Calculated properties

According to HISS+SOC, a 2D sheet of HfPt2S6 (space group R-3, #148) (2 layers) has an electron affinity of 4.4 eV.
According to HSE06 hybrid DFT, the (010) surface of CdZnS2 (space group Cm) (5.9 Å film) has a calculated smallest direct gap of 3.029 eV.
At the r²SCAN+SOC level, the (11-20) surface of CsClF6 (space group R-3) (7.9 Å film) shows an ionization potential of 8.1 eV.
At the AM05 level, I on the Se site in MgCu2SnSe4 (space group P-42m, #111) (12.5% I) shows a density of states within about 0.4 eV of the Fermi level of 0.195 states/eV per atom.
According to HISS, the (010) facet of Mn2TiSe4 (space group Cm, #8) (7.0 Å film) has a net magnetic moment of 1.4 μB per atom.
According to DFT (PBEsol), a neutral Cs-site vacancy (9-fold site) in Cs2Sr2AsSb (space group P4mm, #99) (24-atom cell) (remark: doubtful: the moment doesn't fit the electron count, so bands are partly filled on this k-mesh) has a net spin moment of the cell of 0.687 μB and a largest spin moment on one atom of 0.062 μB.
According to HSE06 hybrid DFT, Cd substituting for Na (site 1 of 2) in Na3Mg2BiO6 (space group C2/m) (1 in 12) has a calculated gap between filled and empty levels of 0.000 eV.
According to r²SCAN0, Cd on the In site (site 3 of 4) in In2AlP3 (space group P3m1, #156) (1 in 16) (remark: doubtful) has a net spin moment of the cell of 0.000 μB and a largest spin moment on one atom of 0.000 μB.
At the HSE06 hybrid DFT level, As substituting for Zn (site 2 of 3) in Zn2SiO4-V (space group Imma) (1 in 8) shows a calculated widest gap near the Fermi level of 3.511 eV and a calculated gap between filled and empty levels of 0.000 eV. When undoped Zn2SiO4 (willemite, R-3) is measured, the band gap is 5.4 eV.
At the DFT (PBEsol) level, Zn on the Ga site in Hf2GaC (space group P63/mmc, #194) (1 in 8) shows a substitution energy of 1.0 eV.
At the HSE06 hybrid DFT level, a neutral Sc-on-Sb antisite in Sc4CoSb (space group C2/c, #15) (24-atom cell) shows a calculated gap between filled and empty levels of 0.081 eV.
According to r²SCAN+SOC, a neutral Se vacancy in YScSe2 (space group P-3m1) (36-atom cell) has a density of states within about 0.4 eV of the Fermi level of 0.638 states/eV per atom.
According to r2SCAN meta-GGA, a neutral Sn-site vacancy in WTiSn2S8 (space group C2/m, #12) (24-atom cell, from the pure elements) has a formation energy of 3.3 eV.
According to DFT (PBEsol), P on the Ti site in ilmenite NiTiO3 (1 in 8) (remark: not the ground state) has a substitution energy of 4.1 eV.
At the DFT (PBEsol) level, a neutral Bi-on-Sr antisite in LiSrBi (space group Pnma, #62) (24-atom cell) shows a calculated gap between filled and empty levels of 0.000 eV.
At the PET-OMat-S (machine-learned potential) level, Au3Ag2 (space group I4/mmm, #139) (remark: without LO-TO splitting) shows a highest zone-center phonon frequency of 145 cm⁻¹.
According to rev-vdW-DF2, Bi2SSeTe (space group C2/m) has a formation energy of -0.4 eV per atom.
According to r²SCAN+D3(BJ)-ATM, a neutral Al-on-Ga antisite (site 1 of 2) in In4Ga2AlP7 (space group R3m, #160) (42-atom cell, from the pure elements) has a formation energy of -0.5 eV.
According to HSE06 hybrid DFT, Ir substituting for Pd (10-fold site) in Ti3Co2Pd2As4 (space group Pm) (1 in 6) has a substitution energy of 0.6 eV.
At the DFT (PBEsol) level, a (110)-oriented film of TiRh2Al3 (about 8 Å thick (on the ordered crystal's own axes), with Co for the outermost Al) shows a calculated band gap of 0.0 eV.
According to r²SCAN+rVV10, the (11-20) facet of SnC (space group R-3m, #166) (5.3 Å film) (remark: doubtful: it includes the strain energy of another functional's geometry) has a surface energy of 0.8 J/m².
According to r2SCAN meta-GGA, the (110) facet of Mg3La4Co2 (space group P2/m, #10) (9.9 Å film) has a surface energy of 0.9 J/m².
At the DFT (PBEsol) level, the (111) facet of UN2 (space group Fm-3m, #225) (15.1 Å film) shows an electron affinity of 4.7 eV.
At the HSE06 hybrid DFT level, a neutral Fe-on-Sn antisite in FeZnSnO4 (space group Imma) (28-atom cell, from the pure elements) (remark: doubtful: it includes the strain energy of another functional's geometry) shows a formation energy of -0.1 eV.